Calculations on an F atom (bonded to H, and to Al of the surface) of intact adsorbed HF on F/AlN(0001) at θ = 0.75 F per surface Al (at a coverage of 1.00/nm²) with HSE06 ΔSCF on r2SCAN+rVV10 geometries (remark: its lab check passed, but had no case like this; the slab has an unscreened polarization field; partly dissociated, with a bond stretched by over 18%; the slab's own field lowers the top's lines by roughly 0.55 eV against the substrate's; a bond of the surface opens) yield an E_B(F 1s) (adsorbate-free surface E_vac = 0, calibrated to one experimental line) of 692.94 eV.
With RPBE, we obtain for Re at the Σ5 (210)[001] symmetric tilt grain boundary in fcc Cu (one solute atom per 0.86 nm²) (remark: the same calculation in r2SCAN missed its lab check) a ΔE_seg for the most stable segregation site, bulk Cu substitutional reference (negative = attractive) of 0.00 eV.
With optB88-vdW//rev-vdW-DF2, we obtain for Ni(tmeda)Cl2 adsorbed on Al-terminated Ni2Al3(10-11) (tmeda: tetramethylethylenediamine) (remark: the same calculation in rev-vdW-DF2 missed its lab check) a binding energy to the surface (negative if bound) of -5.03 eV and an E_form (ref. Ni(s), CH4(g), NH3(g), HCl(g), H2(g)) of -0.15 eV.
With rev-vdW-DF2, we obtain for the Al adatom on the S side of free-standing monolayer Janus 2H-MoSSe (remark: depends on the cell's size; a carrier spreads over the cell; not checked against measurements) a binding energy of the free neutral atom to the sheet (positive if bound) of 1.82 eV.
Calculations on a surface Si atom (bonded to 3 Si, and to N of the adsorbate; 0.2 Å below the adsorbate-free surface's top heavy atom) beside reacted SiH2(NEt2)2 (split into C4H12NSi (on Si) and C4H10N (on Si)) on bare Si(100) in the p(2×2) buckled-dimer reconstruction (at a coverage of 0.42/nm²) with r2SCAN+rVV10 (remark: other products may be lower) yield a Si-Si bond length (min) of 2.37 angstrom, a max. Si-Si bond distance of 2.42 angstrom and a Si–N bond length to the adsorbate of 1.74 angstrom.
Calculations on the etch step (*C)2(*CH)CH + NF2(g) → (*C)2(*CH)C• + NHF2(g) (NF2• taking H) on diamond(100)-(2×1) with 1 H per dimer carbon (2 per dimer) (supercell cross-section 1.01 nm²) with transition-state theory on HSE06-D3(BJ)//r2SCAN+rVV10 with a ωB97M-V cluster correction (remark: r2SCAN+rVV10 missed its lab check on barriers; semilocal DFT tends to lower or remove radicals' barriers; the products lie above the transition state) yield a decadic logarithm of the barrier-crossing frequency per vacant site in s⁻¹ from the gas at 1 Torr and 25 °C of -15.1, a decadic logarithm of the barrier-crossing frequency per vacant site in s⁻¹ from the gas at 1 Torr and 250 °C of -7.6, a decadic logarithm of the barrier-crossing frequency per vacant site in s⁻¹ from the gas at 1 Torr and 600 °C of -3.4 and a log10 of the forward rate constant (s⁻¹) at 25 °C, starting from the adsorbed reactant of -6.4.
Calculations on Si-O bond cleavage of the [Si(OH)3-OAl(OH)3]⁻ cluster (model of Al silicate) by OH⁻ (aq) (3 additional explicit water molecules, 1 M etchant, associative mechanism) with r2SCAN-D4/SMD//B3LYP-D4 (remark: this method missed its lab check; continuum solvation is poor at so high a charge; includes the metal's uptake of water; the metal may hold too few waters; forms with a further bridge, which can be much lower, were left out) yield a relative Gibbs energy of the post-reaction complex (25 °C, separated reactants as zero) of 3.5 kJ/mol.
Calculations on the etch step (*N)(*O)2SiF + HF(g) → (*O)2SiF2 + *NH (HF breaking the Si-N back bond) on a-Si2N2O (1.7 NH2 nm⁻², 3.4 OH nm⁻², 3.4 NH nm⁻²) (reacting Si with initial Si–F 1.59 Å, Si–O 1.62 and 1.62 Å and Si–N 1.70 Å, 1.70 Å bond cleaved, 1.18 nm² supercell) with HSE06-D3(BJ)//r2SCAN+rVV10 (remark: one patch of a glass that a learned potential made; one site of one small amorphous model; the surface is metastable, as it has a lower form) yield a calculated energy gap E_g of the thin slab with its surface states prior to the reaction of 5.28 eV, a highest occupied orbital energy of the initial slab on the absolute vacuum scale of -6.67 eV and an E_LUMO (slab, before reaction, vs. vacuum) of -1.39 eV.
With RPBE on rescaled r2SCAN geometries, we obtain for the substitutional-interstitial Si-O pair (Si on the Al site) in cubic ruthenium aluminide (Pm-3m) (CsCl-type structure, 108-site supercell) (remark: not checked against measurements) a binding energy of the lowest-energy configuration found (positive = attractive) of 0.006 eV.
Calculations on a single H adatom on bare NiAl(110) with transition-state theory on RPBE with r2SCAN+rVV10's prefactor (remark: the same calculation in r2SCAN+rVV10 missed its lab check on barriers) yield a single-path hopping rate in the second most favorable direction at 25 °C of 110 s⁻¹, a single-path hopping rate in the second most favorable direction at 100 °C of 19000 s⁻¹, a single-path hopping rate in the second most favorable direction at 250 °C of 6.5e+06 s⁻¹ and a single-path hopping rate in the second most favorable direction at 400 °C of 1.7e+08 s⁻¹.
Calculations on an isolated P adatom on Nb(110) with PBEsol (remark: not checked against measurements) yield an atomic adsorption energy with respect to the isolated atom (negative means binding) of -5.958 eV.
Calculations on substitutional C at the O site with added H near the interface between amorphous Al2O3 and bixbyite In2O3(001) (located in bixbyite-type In2O3 at a distance of 2.5 Å from interface 1) with HSE06 (remark: one site in one model; this method missed its lab check) yield an isotropic hyperfine constant a_iso for C-13 on the atom carrying the most spin, charge state +2 of 85.6 MHz.